Calculated properties

With r2SCAN+rVV10, we obtain for a C atom (in C9H22N3, which has no bond to the surface; bonded to 3 N) of reacted N,N'-diisopropyl-N'',N''-dimethylguanidine (turned into C9H22N3 (with H from the slab, with no bond to the surface)) on α-cristobalite SiO2(101) surface with 4.9 single silanol groups per nm² (0.61 nm⁻² coverage) (remark: other products may be lower) a shortest bond length C-N of 1.33 Å, a longest bond length C-N of 1.35 Å and a height above the adsorbate-free surface's top heavy atom of 2.0 Å.

Calculations on a Zn atom (bonded to 4 O; 2.83 Å from the defect) at interstitial H (charge +1; as a hydroxyl; nearest metals In at 2.5 Å, Zn at 2.6 Å, Zn at 2.8 Å, Ga at 2.9 Å and Zn at 3.2 Å) in reduced-density amorphous InGaZnO4 (ρ = 5.53 g cm⁻³) with HSE06 on r2SCAN geometries (remark: such values missed their lab check; a learned potential made the glass) yield a quadrupole coupling C_Q of ⁶⁷Zn of -20.5 MHz.

With r2SCAN+rVV10//rev-vdW-DF2, we obtain for the reaction Ti(NH3)CpCl3* → Ti(NH3)CpCl2* + Cl* on N/Ti-terminated TiN(100) (remark: this method puts whole depositions too far uphill) a reaction energy (each species adsorbed separately) of 0.25 eV.

With one-shot HSE06 on r2SCAN+rVV10 orbitals and geometries, we obtain for a free-standing (110) film of 6 cation layers cut from tetragonal (P42/nmc) HfO2 (indexed on a 3.6 × 3.6 × 5.2 Å cell, with 1 H2O taken up on each face per 26 Å² cell) (remark: the same calculation in r2SCAN+rVV10 missed its lab check; it may have no barrier to the lower form; only metastable) a surface energy (mean of both faces, relative to the crystal and free H2O at 0 K) of 0.8 J/m2.